## gaseous niobium pentachloride (NbCl5), Cl atom (bonded to Nb; Cl-Nb 2.32 Å; one of 2 alike), molecule in isolation
PBEsol ΔSCF on r²SCAN+rVV10 geometries results
remark: its lab check passed, but lacked some of these elements
vacuum-referenced Cl 2p3/2 core-level binding energy calibrated against one experimental peak: 205.46 eV
Cl 2p3/2 XPS chemical shift referenced to the Cl atom bonded to H in the free HCl molecule: -1.93 eV

## the reaction CH2OH* → HCHO* + H* on Si-terminated C49-TiSi2(021) (axes a < c < b)
harmonic transition-state theory on rev-vdW-DF2 results
remark: this method missed its lab check on barriers
200 °C forward rate constant, log10(k/s⁻¹): 7.6
300 °C forward rate constant, log10(k/s⁻¹): 8.5
400 °C forward rate constant, log10(k/s⁻¹): 9.2

## a-SiO2 (4.1 OH/nm²), MoO2Cl2 adsorbed on a full inhibitor layer of CF3COOH (bound by CF3COOH + OH* → C2O2F3* + H2O; 3.4 per nm²), less one molecule per cell,, lateral cell area: 1.45 nm²
r²SCAN+rVV10 results
remark: one patch of a glass that a learned potential made; the slab has a lower form
closest Mo···O contact, Mo of the molecule to O of the surface: 2.95 Å
vertical distance of the precursor's Mo above the undisturbed layer's highest heavy atom: -1.6 Å
net Bader charge on the adsorbed molecule: 0.01 e

## zinc-blende BP (space group F-43m), Sn on P's site, charge -1
HSE06 results
radial distance R of the 4 nearest B atoms from Sn: 2.16 Å
Sn–B stretching force constant for the 4 nearest B neighbors: 11.4 eV/Å²